Computed values

Q: What does GW (G0W0@PBEsol) give for monoclinic Y₆ScInN₈ (space group P2/m) (uniaxially strained by +1.6% along [100])?
A: The calculated smallest direct gap is 1.124 eV.